Calculated properties

| Formula | Space group | Theory | Remark | Result |
|---|---|---|---|---|
| Y₃Cu₂ intermetallic | Cmmm, #65 | LDA | doubtful: it includes the strain energy of another functional's geometry | E_form -0.13 eV atom⁻¹ |
| barium calcium ruthenium sulfide (Ba₂CaRuS₆) | I4/m, #87 | PBEsol | without LO-TO splitting | highest Γ-point phonon frequency 371 cm⁻¹ |
| ordered Ta₀.₅Nb₁.₅Sn | Amm2, #38 | PET-OMat-S (machine-learned potential) | - | lowest optical phonon frequency at Γ (imaginary shown as negative) 87.61 cm⁻¹ |
| Ca2CuAuO4 | P4/mmm | optB86b-vdW | - | average DOS within approximately ±0.2 eV of the Fermi level 0.689 states/eV per atom |